Y2Mg7 (Cmcm) was studied in DFT-r2SCAN, where its product of resistivity and electron mean free path along the least favourable axis equals 23.2 ×10⁻¹⁶ Ω m².

Within r2SCAN+SOC, SrAl2Sb2 (R-3m) is found to have a spin-orbit-induced spin splitting in the valence band of 0.00 meV, a valence-band spin-splitting coefficient α of 0.00 eV Å, a spin splitting Δ_CB of 0.00 meV and a SOC-induced spin-splitting parameter α (conduction band) of 0.00 eV Å.

Hf4IrGa3 (Pmm2) was studied in DFT-r2SCAN, where its product of resistivity and electron mean free path along the least favourable axis equals 39.0 ×10⁻¹⁶ Ω m².

C7H6Cl2OS (P212121) was studied in r2SCAN+rVV10, where its theoretical minimum direct band gap equals 3.62 eV.

Within DFT-r2SCAN, Sc3SeS2 (Immm) is found to have an interband part of Im ε(ω) at a photon energy of 3 eV of 0.72 and an interband part of Im ε(ω) at a photon energy of 5 eV of 5.7.

BaNiZnGa2 (P4/mmm) was studied in DFT-r2SCAN (remark: metallic, and in good metals electrons carry most of the heat), where its Pugh ratio (K/G) equals 1.70, its longitudinal elastic wave velocity (v_l) equals 4.25 km s⁻¹, its transverse sound velocity equals 2.44 km s⁻¹, its average speed of sound equals 2.71 km s⁻¹, its Debye characteristic temperature equals 293 K and its glass limit of κ_lat equals 0.67 W/m-K.

Within DFT-r2SCAN, CuGaTeS (I212121) is found to have a stiffness matrix element C44 of 42.3 GPa, a stiffness matrix element C55 of 40.1 GPa and a stiffness matrix element C66 of 45.7 GPa.

Within DFT-HSE06, CePaO4 (I41/amd) is found to have a theoretical minimum direct band gap of 1.41 eV.

Within DFT-r2SCAN, Mg5In2Sn (Immm) is found to have an interband part of Im ε(ω) at a photon energy of 0.5 eV of 92, an interband part of Im ε(ω) at a photon energy of 0.75 eV of 54, an interband part of Im ε(ω) at a photon energy of 1 eV of 37, an interband part of Im ε(ω) at a photon energy of 1.25 eV of 36, an interband part of Im ε(ω) at a photon energy of 1.5 eV of 44 and an interband part of Im ε(ω) at a photon energy of 2 eV of 26.

Within DFT-r2SCAN, Li2In (Cmcm) is found to have an interband part of Im ε(ω) at a photon energy of 0.5 eV of 17, an interband part of Im ε(ω) at a photon energy of 0.75 eV of 13, an interband part of Im ε(ω) at a photon energy of 1 eV of 11, an interband part of Im ε(ω) at a photon energy of 1.25 eV of 12, an interband part of Im ε(ω) at a photon energy of 1.5 eV of 11 and an interband part of Im ε(ω) at a photon energy of 2 eV of 14.

Within DFT-r2SCAN, SrPd2SbAs (I4/mmm) is found to have a CIELAB lightness L* of 73, a colour parameter a* of 0.00, a CIELAB b* of 9 and a chroma C* of 9.

Y2RhIrGa2 (Pmc21) was studied in DFT-r2SCAN, where its average interband dielectric loss factor ε″ over the 800–2500 nm band equals 29.

YIrO5 (C2/c) was studied in DFT-r2SCAN, where its CIELAB lightness L* equals 65, its colour parameter a* equals -5, its CIELAB b* equals 15 and its chroma C* equals 15.

Within DFT-r2SCAN, TaV3Mo6 (P-1) is found to have a Ta 5d partial density of states at the Fermi level per eV per Ta atom of 0.46, a V 3d partial density of states at the Fermi level per eV per V atom of 0.75 and a Mo 4d partial density of states at the Fermi level per eV per Mo atom of 0.38.

C12H20MnN6O8S2 (C2/m) was studied in r2SCAN+rVV10, where its hole effective mass along the a axis equals 5.4 m0 and its effective hole mass parallel to b equals 29 m0.

Within r2SCAN+rVV10, CaZn3Sb3 (P63/m) is found to have a heat of formation of -0.27 eV atom⁻¹.